Task: estimate the DFT (PBEsol) result for Zn2SiGeN4 [Pc] (-1% biaxial strain in the (001) plane).
Answer: volume 10.7 Å^3/atom

Task: estimate the DFT (r2SCAN) result for ordered Mg0.5Zn0.5S0.75Se0.25 [P3m1, trigonal] ((10-10) biaxial strain, ε = +2.4%).
Answer: reciprocal of the direction-averaged inverse hole effective mass 0.612 m₀

Task: estimate the DFT (r2SCAN) result for Cs2SnAs2 [Ibam].
Answer: reciprocal of the direction-averaged inverse hole effective mass 0.994 m₀

Q: What does DFT (r2SCAN) give for Nd2CuO4 [I4/mmm, tetragonal] ((001) biaxial strain, ε = +1.5%)?
A: The calculated VBM–CBM gap is 0.00 eV.

Q: What does DFT (PBEsol) give for ordered Cd0.75Zn0.25Se [Pm, monoclinic] (2 GPa) (remark: without LO-TO splitting)?
A: The highest phonon wavenumber at q = 0 (without LO–TO splitting) is 222 cm⁻¹.

Task: estimate the DFT (PBE) result for Mn2FeO3 [P-3m1, trigonal].
Answer: volume 10.6 Å^3/atom

Task: estimate the DFT (PBE) result for GeMoS2Se2 [Cm, monoclinic] (in the SnMoS2Se2 lattice).
Answer: calculated VBM–CBM gap 0.00 eV

Task: estimate the SevenNet-0 (machine-learned potential) result for Tl2SiF6 [Fm-3m, cubic].
Answer: formation enthalpy -2.62 eV per atom

Task: estimate the BLYP result for Co5Pd [R32].
Answer: net magnetization 1.43 Bohr magnetons per atom

Task: estimate the DFT (PBE) result for LiC [P-6m2, hexagonal].
Answer: DOS within ~0.2 eV of EF 0.312 states/eV per atom

Q: What does PET-OMat-S (machine-learned potential) give for VNbCN [P3m1, trigonal]?
A: The volume is 10.0 Å^3/atom.

Q: What does MACE-MPA-0 (machine-learned potential) give for V2H [I4_1/amd, tetragonal]?
A: The volume is 9.8 Å^3/atom.